Calculated properties

[the Boltzmann equation for a metal (on r2SCAN's electron-phonon coupling, with PBEsol's spin-orbit correction)] TaNbC2 (R-3m), spin-orbit: if heavy: phonon-limited electrical resistivity at room temperature = 23.17 μΩ·cm, ρph(300 K) along the best-conducting direction (r2SCAN, SOC-corrected where applicable) = 22.23 μΩ·cm, ρ_max/ρ_min over directions (r2SCAN, SOC-corrected where applicable) = 1.14, r2SCAN electron mean free path at room temperature, including any spin-orbit correction = 3.6 nm, Drude relaxation time at room temperature (r2SCAN, with any spin-orbit correction) = 4.0 fs, r2SCAN square-wire resistivity ρ (w = 8 nm, T = 300 K, any SOC correction included) = 31.5 μΩ·cm